First-principles data

crystal, symmetry, system, functional, remark, result
BaZnO2, Cmcm, +3% biaxial strain in the (010) plane, r2SCAN meta-GGA, -, mean phonon thermal conductivity κph at a temperature of 300 K 3.517 W m-1 K-1; directionally averaged lattice thermal conductivity at 300 K without isotope scattering 3.532 W m-1 K-1
chalcopyrite-type CuPN2, -, -, r2SCAN meta-GGA, doubtful: two programs disagree under PBEsol, mean phonon thermal conductivity κph at a temperature of 300 K 16.27 W m-1 K-1; lattice thermal conductivity perpendicular to the c axis at 300 K 14.91 W m-1 K-1; directionally averaged lattice thermal conductivity at 300 K without isotope scattering 16.34 W m-1 K-1
MgTe, F-43m, +1.6% biaxial strain in the (001) plane, PET-OMat-S (machine-learned potential), -, "mean phonon thermal conductivity κph at a temperature of 300 K 16.10 W m-1 K-1; lattice thermal conductivity perpendicular to the c axis at 300 K 16.50 W m-1 K-1; κL,c(300 K) 15.31 W m-1 K-1; directionally averaged lattice thermal conductivity at 300 K without isotope scattering 16.77 W m-1 K-1"
γ-P3N5, -, at 16 GPa, PET-OMat-S (machine-learned potential), -, mean phonon thermal conductivity κph at a temperature of 300 K 106.7 W m-1 K-1; directionally averaged lattice thermal conductivity at 300 K without isotope scattering 107.0 W m-1 K-1